{"formula": "YZn12/ZnO (10-10) Schottky contact", "xc": "r2SCAN with HSE06 band edges", "remark": "this method failed its lab check", "electron barrier [eV]": -0.31, "hole barrier [eV]": 2.81}